* Cs₅AgAs₂ (space group R3̄m, no. 166): PET-OMat-S+D3(BJ) (machine-learned potential) (remark: without LO-TO splitting) highest zone-center phonon frequency 195 cm-1
* C6Al2Cl10N2S4 (space group P-1), +2% uniaxial strain along [001]: LDA (remark: doubtful) mean electron effective mass 2.31 m_e
* LaLi₅ (space group F4̄3m, no. 216): vdW-DF-cx formation energy 0.1 eV/atom
* Tl₂BiO₅ (space group C2/c, no. 15), uniaxial strain ε = -2.25% along [100]: r²SCAN lattice constant a 11.28 Å, lattice constant b 5.843 Å, lattice constant c 7.815 Å, density 9.527 g/cm³, mean distance to the nearest neighbour 2.190 Å, shortest distance from O to its first shell of neighbours 2.160 Å
* LaNiGa₃ (space group I4mm, no. 107), uniaxial strain ε = +0.75% along [001]: r²SCAN density of states within about 0.2 eV of the Fermi level 0.468 states/eV per atom, energy relative to the unstrained cell 0.321 meV/atom, uniaxial stress, positive in tension 0.756 GPa
* MgRu₄Ga₃ (space group R3̄m, no. 166): GGA-PBEsol formation energy -0.2 eV/atom
* Zn₃SnCd₆S₂Te₈ (space group P1, no. 1): GGA-PBEsol hole mass (harmonic mean over directions) 1.208 m_e
* BaSb (space group P6̄2m, no. 189): r²SCAN calculated band gap 0.4 eV
* MnCuCoAl (space group F4̄3m, no. 216): GGA-PBEsol formation energy -0.2 eV/atom
* KCN (space group R3m, no. 160), pressure: 20 GPa: HSE calculated band gap 5.6 eV
* Ti₃PtS₈ (space group R3̄m, no. 166), (0001) biaxial strain, ε = +1.5%: rev-vdW-DF2 volume 20 Å³/atom
* Hf₂MoSiC₄ (space group P3m1, no. 156), P3m1 ordering, 20% unlike pairs: HSE density of states within about 0.4 eV of the Fermi level 0.252 states/eV per atom